{"compound": "OH adsorbed at Ir(111) with 2.5 nm⁻² of pre-adsorbed Me-amd", "system": "1.61 nm² cell, Me-amd: N,N'-dimethylacetamidinate", "method": "optB88-vdW//rev-vdW-DF2", "remark": "the same calculation in rev-vdW-DF2 missed its lab check on clean surfaces; the clean surface's cell may differ in width", "ΔE_ads relative to the clean surface (positive = weaker adsorption) [eV]": -0.08}
{"compound": "the reaction SiCl4* → SiCl3* + Cl* on Si-terminated C54-TiSi2(111) precovered with 3.3 (Cp) per nm²", "system": "1.82 nm² cell", "method": "rev-vdW-DF2", "remark": "this method missed its lab check on clean surfaces' barriers", "barrier height from the adsorbed reactant to the transition state [eV]": 1.07, "energy of the activated complex relative to the reactant in the gas phase [eV]": 0.66}
{"compound": "reactant complex of the gas-phase reaction Hf(N(CH3)2)3Cp + Si(NH2)4 → Hf(N(CH3)2)2(NH2)Cp + Si(NH2)3(N(CH3)2)", "system": "singlet; second reactant: a molecular model of an amino group; surface modeled: silicon nitride", "method": "ωB97X-D3(BJ)", "distance between the Si and N atoms that become bonded in the reaction [Å]": 4.44, "MBO of the Si–N bond that forms in the reaction": 0.00}
{"compound": "α-alumina", "space_group": "No. 167", "system": "Be incorporated on the Al sublattice (Be_{Al}), charge +1, spin 1, about C1 symmetry, nucleus: O with 4 Al at 1.88 to 2.02 Å, 2.45 Å from the atom with the most spin", "method": "DD-PBE0 on HSE06 geometries", "¹⁷O isotropic hyperfine coupling constant [MHz]": -12.2, "anisotropic part b of the ¹⁷O hyperfine interaction (A∥ = a_iso + 2b) [MHz]": -11.2, "eQV_zz/h at the ¹⁷O nucleus [MHz]": -0.95, "Voronoi spin population of the atom [electrons]": 0.125}